Calculated properties

crystal & symmetry & method & remark & formation energy referenced to the C2/m phases of MnAsSe$_4$ and MnPSe$_4$ [meV/atom] \\
\hline
Mn$_2$AsPSe$_8$ & P-1 & r²SCAN+SOC & doubtful: it includes the strain energy of another functional's geometry & 1.327 \\